The (001) surface of In4GaN5 (P21) was studied in r2SCAN+rVV10, where its γ_surf equals 1.77 J/m2.
Within LDA, the (011) facet of Pd3Se4 (C2/m) is found to have a γ_surf of 0.67 J/m2.
Within r2SCAN, the (112) surface of OsIrAlSi3 (Aea2) (remark: may be polar) is found to have a γ_surf of 2.01 J/m2.
Within r2SCAN+rVV10, the (111) facet of Ga2Mg2Sb2TeSe (Pm) is found to have a γ_surf of 0.67 J/m2.
Within r2SCAN+rVV10, the (031) surface of LiGa6Si (Imma) is found to have a γ_surf of 0.96 J/m2.
The (11-1) surface of Cu(CO)(N2)(BF4) (Cm) was studied in r2SCAN+U+rVV10, where its γ_surf equals 0.12 J/m2.
Within r2SCAN, the (114) surface of Ge3Si (I-42d) (remark: may be polar) is found to have a γ_surf of 1.26 J/m2.
Within r2SCAN+rVV10, the (001) facet of ordered GeSe0.875S0.125 (P-1) is found to have a γ_surf of 0.25 J/m2.
The (001) facet of ZnCo7B4 (Pmm2) was studied in r2SCAN, where its γ_surf equals 1.58 J/m2.
The (102) facet of AlPt2Ti2Sb (I-42d) was studied in PBEsol, where its γ_surf equals 1.89 J/m2.
Within r2SCAN+rVV10, the (301) facet of Al3GaZn12Sb8Te10 (P1) (remark: may be polar) is found to have a γ_surf of 0.62 J/m2.
The (101) facet of LiNaTe (P4/nmm) was studied in r2SCAN+rVV10, where its γ_surf equals 0.28 J/m2.
Within r2SCAN+rVV10, the (103) facet of Au2Ta (I4/mmm) (remark: perhaps lowered by a distortion) is found to have a γ_surf of 1.61 J/m2.
Within r2SCAN+rVV10, the (10-17) facet of Au3Cs (R-3m) is found to have a γ_surf of 0.55 J/m2.
The (10-14) facet of Si6O9N2 (R-3c) was studied in r2SCAN+rVV10, where its γ_surf equals 1.74 J/m2.
Within PBEsol, the (102) facet of V3TiO (P4/mmm) (remark: perhaps lowered by a distortion) is found to have a γ_surf of 2.91 J/m2.
Within r2SCAN, the (101) facet of GaMgLi (Pnma) is found to have a γ_surf of 0.66 J/m2.
The (101) facet of KTeO3 (I4) was studied in r2SCAN (remark: perhaps lowered by a distortion), where its γ_surf equals 0.43 J/m2.
The (100) surface of Co2P (Pnma) was studied in r2SCAN, where its γ_surf equals 1.94 J/m2.
The (21-30) facet of Au2Ag3K (P6/mmm) was studied in r2SCAN, where its γ_surf equals 0.75 J/m2.
The (111) facet of PtZrGe (F-43m) was studied in r2SCAN, where its γ_surf equals 1.80 J/m2.
Within r2SCAN, the (0001) facet of AlCo2Si2 (P3m1) (no spin) is found to have a γ_surf of 1.89 J/m2.
The (021) facet of SnCoMn (Cmcm) was studied in r2SCAN, where its γ_surf equals 1.30 J/m2.
Within r2SCAN+rVV10, the (010) surface of As2O2S (P21/c) is found to have a γ_surf of 0.17 J/m2.
Within r2SCAN+U, the (10-10) facet of Mo3LuLiO8 (P6_3mc) is found to have a γ_surf of 1.62 J/m2.
Within r2SCAN, the (010) facet of Bi3BaO4TeI (Pmn2_1) (another cut) is found to have a γ_surf of 0.47 J/m2.
The (10-12) surface of Li2Ti4O9 (P-3c1) was studied in r2SCAN, where its γ_surf equals 1.18 J/m2.
The (211) facet of spinel Rh2CoS4 was studied in r2SCAN+rVV10, where its γ_surf equals 1.49 J/m2.
The (211) facet of Ta2SiO6 (P4_2/mnm) was studied in r2SCAN (remark: may be polar), where its γ_surf equals 1.68 J/m2.
The (201) facet of Nb9Zr (P4/m) was studied in r2SCAN, where its γ_surf equals 2.29 J/m2.
The (110) facet of AgBaLiSiTe4 (I-4) was studied in r2SCAN, where its γ_surf equals 0.36 J/m2.
Within r2SCAN+rVV10, the (01-18) facet of Ge2Te3 (R-3m) is found to have a γ_surf of 0.33 J/m2.